Computed values

Task: estimate the r2SCAN+rVV10 result for monoclinic Hg$_{11}$Ga$_4$P$_4$Cl$_{16}$ (C2/m).
Answer: effective mass of electrons along the crystallographic a axis 0.56 m_e, effective mass of electrons along the crystallographic b axis 0.58 m_e and conduction-band effective mass normal to the (001) plane 0.65 m_e

Q: What does r2SCAN+rVV10 give for orthorhombic Cs$_2$BeSiS$_4$ (Fddd)?
A: The effective mass of electrons along the crystallographic a axis is 0.51 m_e, the effective mass of electrons along the crystallographic b axis is 0.71 m_e and the conduction-band effective mass along c is 3.8 m_e.

Q: What does r2SCAN give for SrLa2H8 (Immm)?
A: The effective mass of electrons along the crystallographic a axis is 0.82 m_e, the conduction-band effective mass along c is 1.1 m_e and the effective mass of electrons along the crystallographic b axis is 1.8 m_e.

Q: What does r2SCAN+rVV10 give for orthorhombic Rb$_2$KH$_3$ (Immm)?
A: The effective mass of electrons along the crystallographic a axis is 0.45 m_e, the effective mass of electrons along the crystallographic b axis is 0.51 m_e and the conduction-band effective mass along c is 0.58 m_e.

Task: estimate the r2SCAN result for hexagonal Cs$_3$NaOs$_2$O$_9$ (P6$_3$/mmc).
Answer: conduction-band effective mass along c 6.4 m_e

Q: What does r2SCAN+rVV10 give for rhombohedral TlScSe$_2$ (R$\bar{3}$m)?
A: The electron mass m* in the basal (ab) plane is 0.78 m_e and the conduction-band effective mass along c is 7.1 m_e.

Task: estimate the r2SCAN+rVV10 result for monoclinic Rb$_2$AgHCl$_6$ (P2$_1$/c).
Answer: electron effective mass along a direction 9° from the reciprocal axis c* 1.5 m_e, effective mass of electrons along the crystallographic b axis 3.6 m_e and electron m* at 9° relative to the a axis 4.2 m_e

Task: estimate the r2SCAN+rVV10 result for CaPO3F·2H2O (P-1).
Answer: electron m* at 20° relative to [1$\bar{1}$1] 0.51 m_e, electron m* at 20° relative to [111] 0.54 m_e and electron m* at 17° relative to [10$\bar{1}$] 0.56 m_e

Task: estimate the r2SCAN result for monoclinic NaGe (C2/c).
Answer: electron m* at 10° relative to the a axis 0.17 m_e, electron effective mass along a direction 10° from the reciprocal axis c* 0.40 m_e and effective mass of electrons along the crystallographic b axis 0.41 m_e

Q: What does r2SCAN give for beta-K$_2$AgF$_4$?
A: The electron mass transverse to that direction is 12 m_e.

Task: estimate the r2SCAN+U result for rhombohedral UTl<sub>2</sub>RbBr<sub>6</sub> (R3, rhombohedral).
Answer: electron mass m* in the basal (ab) plane 3.4 m_e and conduction-band effective mass along c 2.2 m_e

Task: estimate the r2SCAN+rVV10 result for trigonal RbNaIrBr$_6$ (P312).
Answer: electron mass m* in the basal (ab) plane 6.2 m_e and conduction-band effective mass along c 12 m_e

Task: estimate the r2SCAN result for AgHgPuO5 (C2/c).
Answer: electron m* at 5° relative to [101] 1.7 m_e, electron m* at 4° relative to [10$\bar{1}$] 6.0 m_e and effective mass of electrons along the crystallographic b axis 17 m_e

Task: estimate the r2SCAN+rVV10 result for monoclinic Bi$_3$SbTe$_6$ (P2$_1$/m).
Answer: effective mass of electrons along the crystallographic b axis 0.099 m_e, effective mass of electrons at an angle of 14° to the normal of the (100) plane 0.44 m_e and electron mass 14° off the c-axis 1.6 m_e

Task: estimate the r2SCAN result for RuOsP4 (P2/m).
Answer: effective mass of electrons at an angle of 11° to the normal of the (100) plane 0.45 m_e, effective mass of electrons along the crystallographic b axis 1.1 m_e and electron mass 11° off the c-axis 1.5 m_e

Task: estimate the r2SCAN result for CsCu3Zn2V2O10Cl (C2).
Answer: electron mass 8° off the c-axis 3.0 m_e, effective mass of electrons at an angle of 8° to the normal of the (100) plane 4.1 m_e and effective mass of electrons along the crystallographic b axis 6.4 m_e

Task: estimate the r2SCAN result for monoclinic Cu$_3$Ti$_2$Nb$_2$O$_{12}$ (C2/m).
Answer: effective mass of electrons at an angle of 8° to the normal of the (100) plane 1.3 m_e, effective mass of electrons along the crystallographic b axis 1.7 m_e and electron mass 8° off the c-axis 2.0 m_e

Task: estimate the r2SCAN result for orthorhombic SrMgGe (Pnma).
Answer: effective mass of electrons along the crystallographic b axis 0.12 m_e, conduction-band effective mass along c 0.78 m_e and effective mass of electrons along the crystallographic a axis 0.95 m_e

Q: What does r2SCAN give for monoclinic Cu$_2$CdGeTe$_2$S$_2$ (C2)?
A: The electron effective mass perpendicular to the bc plane is 0.094 m_e, the effective mass of electrons along the crystallographic b axis is 0.11 m_e and the conduction-band effective mass along c is 0.12 m_e.

Task: estimate the r2SCAN result for LiTa3O8 (Pmma).
Answer: effective mass of electrons along the crystallographic b axis 0.39 m_e, effective mass of electrons along the crystallographic a axis 2.7 m_e and conduction-band effective mass along c 2.8 m_e

Task: estimate the r2SCAN+U result for triclinic MgMn$_4$O$_4$F$_6$ (P1).
Answer: electron mass 2° off the c-axis 1.4 m_e and electron m* at 2° relative to the a axis 24 m_e

Q: What does r2SCAN+rVV10 give for Rb2NaI3 (Immm)?
A: The effective mass of electrons along the crystallographic a axis is 0.33 m_e, the effective mass of electrons along the crystallographic b axis is 0.34 m_e and the conduction-band effective mass along c is 0.34 m_e.

Q: What does r2SCAN give for double perovskite NaCa$_2$IO$_6$?
A: The effective mass of electrons along the crystallographic b axis is 0.67 m_e, the electron m* at 17° relative to the a axis is 0.81 m_e and the electron effective mass along a direction 17° from the reciprocal axis c* is 0.82 m_e.

Q: What does r2SCAN+rVV10 give for monoclinic C$_9$H$_8$ClCoN$_3$O$_3$ (Cc)?
A: The effective mass of electrons along the crystallographic b axis is 4.6 m_e and the electron m* at 2° relative to the a axis is 16 m_e.

Q: What does r2SCAN give for rhombohedral Y$_3$Mg$_2$CrS$_8$ (R$\bar{3}$m)?
A: The electron mass m* in the basal (ab) plane is 1.1 m_e and the conduction-band effective mass along c is 0.89 m_e.

Task: estimate the r2SCAN result for monoclinic K$_2$WO$_4$ (C2/m).
Answer: effective mass of electrons along the crystallographic b axis 0.54 m_e, effective mass of electrons at an angle of 7° to the normal of the (100) plane 0.61 m_e and electron mass 7° off the c-axis 0.74 m_e

Q: What does r2SCAN+rVV10 give for monoclinic Na$_2$TlRuCl$_8$ (P2/m)?
A: The electron m* at 21° relative to the a axis is 21 m_e.

Q: What does r2SCAN give for triclinic EuBO$_3$ (P$\bar{1}$)?
A: The effective mass of electrons along the crystallographic b axis is 4.8 m_e and the electron mass 10° off the c-axis is 35 m_e.

Task: estimate the r2SCAN+rVV10 result for monoclinic K$_2$MoO$_2$S$_2$ (C2/c).
Answer: conduction-band effective mass along c 0.74 m_e and effective mass of electrons along the crystallographic b axis 1.3 m_e

Task: estimate the r2SCAN result for Sn3(PO4)F3 (R3).
Answer: electron mass m* in the basal (ab) plane 1.2 m_e and conduction-band effective mass along c 1.7 m_e

Task: estimate the r2SCAN result for monoclinic Sb$_2$O$_2$(Se$_2$O$_5$)(SeO$_3$)$_2$ (Pc).
Answer: effective mass of electrons at an angle of 9° to the normal of the (100) plane 1.1 m_e, effective mass of electrons along the crystallographic b axis 1.5 m_e and electron mass 9° off the c-axis 3.0 m_e

Q: What does r2SCAN+rVV10 give for rhombohedral PbBi$_6$S$_{10}$ (R$\bar{3}$m)?
A: The electron mass m* in the basal (ab) plane is 0.18 m_e.